First-principles data

Task: estimate the r²SCAN result for In1 Ir2 Ti1 (I4/mmm).
Answer: formation energy -0.67 eV/atom